Calculated properties

Calculations on one He atom in amorphous sp²-bonded BN (at one cell's lowest site, centred 2.9 Å from the nearest atom of the undisturbed glass, closest contact He to B 2.90 Å, at rest) with r2SCAN+rVV10 (remark: the glass is a bond-switching model) yield a highest harmonic frequency from the guest-only partial Hessian of 170 cm^-1, an ω_harm of the guest (2nd highest mode, fixed host) of 130 cm^-1 and an ω_harm of the guest (3rd highest mode, fixed host) of 80 cm^-1.